Crystal	Symmetry	Functional	Result
NbCr2Si6	C222	r²SCAN	per-atom electron population of the occupied Nb(4d) states 4.9; occupied Nb 4d band center relative to the Fermi level -3.29 eV; per-atom electron population of the occupied Cr(3d) states 5.5; occupied Cr 3d band center relative to the Fermi level -2.31 eV; per-atom electron population of the occupied Si(3p) states 2.7; occupied Si 3p band center relative to the Fermi level -5.08 eV
RbTl(HF2)2	I422	r²SCAN	per-atom electron population of the occupied H(1s) states 0.3; mean energy of the filled hydrogen 1s states measured from the valence band edge -6.44 eV; per-atom electron population of the occupied F(2p) states 5.7; mean energy of the filled fluorine 2p states measured from the valence band edge -2.81 eV
Sc4NiZn2Ga	R-3m	r²SCAN	per-atom electron population of the occupied Sc(3d) states 2.0; occupied Sc 3d band center relative to the Fermi level -1.79 eV; per-atom electron population of the occupied Ni(3d) states 8.8; occupied Ni 3d band center relative to the Fermi level -2.03 eV; per-atom electron population of the occupied Zn(3d) states 9.9; occupied Zn 3d band center relative to the Fermi level -7.42 eV
MnPd6In5	Cmmm	r²SCAN	per-atom electron population of the occupied In(5p) states 2.2; occupied In 5p band center relative to the Fermi level -3.78 eV
AcZr2F11	Ibam	r²SCAN	per-atom electron population of the occupied F(2p) states 5.5; mean energy of the filled fluorine 2p states measured from the valence band edge -1.45 eV
Al2HfO5	Cmcm	r²SCAN	per-atom electron population of the occupied Al(3p) states 0.7; mean energy of the filled aluminum 3p states measured from the valence band edge -3.43 eV; per-atom electron population of the occupied Hf(5d) states 1.7; mean energy of the filled hafnium 5d states measured from the valence band edge -3.19 eV; per-atom electron population of the occupied O(2p) states 5.1; mean energy of the filled oxygen 2p states measured from the valence band edge -2.24 eV
gadolinium pyrosilicate	C2/m	r²SCAN	per-atom electron population of the occupied Gd(5d) states 1.1; mean energy of the filled gadolinium 5d states measured from the valence band edge -2.67 eV; per-atom electron population of the occupied Gd(4f) states 7.1; mean energy of the filled gadolinium 4f states measured from the valence band edge -1.97 eV; per-atom electron population of the occupied Si(3p) states 0.9; mean energy of the filled silicon 3p states measured from the valence band edge -3.85 eV
HfTi2Ir2In3	Amm2	r²SCAN	per-atom electron population of the occupied Hf(5d) states 3.1; occupied Hf 5d band center relative to the Fermi level -3.12 eV; per-atom electron population of the occupied Ti(3d) states 2.8; occupied Ti 3d band center relative to the Fermi level -2.32 eV; per-atom electron population of the occupied Ir(5d) states 7.9; occupied Ir 5d band center relative to the Fermi level -3.50 eV
CrZn2Al	P4/mmm	r²SCAN	per-atom electron population of the occupied Cr(3d) states 5.4; occupied Cr 3d band center relative to the Fermi level -2.07 eV; per-atom electron population of the occupied Zn(3d) states 9.9; occupied Zn 3d band center relative to the Fermi level -7.86 eV; per-atom electron population of the occupied Al(3p) states 3.0; occupied Al 3p band center relative to the Fermi level -3.98 eV
Mg8Cu2Zn	Immm	r²SCAN	per-atom electron population of the occupied Cu(3d) states 9.9; occupied Cu 3d band center relative to the Fermi level -3.21 eV; per-atom electron population of the occupied Zn(3d) states 10; occupied Zn 3d band center relative to the Fermi level -7.49 eV
NiIr2Ge3	R-3c	r²SCAN	per-atom electron population of the occupied Ge(4p) states 2.7; occupied Ge 4p band center relative to the Fermi level -4.11 eV
Sc3MgAl	Cmcm	r²SCAN	per-atom electron population of the occupied Sc(3d) states 1.9; occupied Sc 3d band center relative to the Fermi level -1.15 eV; per-atom electron population of the occupied Al(3p) states 3.0; occupied Al 3p band center relative to the Fermi level -2.01 eV